Simulation summary

r2SCAN predicts that CsCl-type RuAl(110) with 7.9 Si/nm² at its interface with another CsCl-type RuAl(110) (listed from the bottom up, close-packed rows parallel) (remark: an idealized interface) has a q_Bader(Si), interlayer average of 0.55 e, a minimum Si-Al distance of 2.58 Å and a minimum Si-Ru distance of 2.39 Å.
r2SCAN gives bcc-W(110)/Si/bcc-W(110) with an interfacial Si areal density of 3.5 nm⁻² (listed from the bottom up, close-packed rows parallel) (remark: an idealized interface) a q_Bader(Si), interlayer average of -0.39 e and a minimum Si-W distance of 2.72 Å.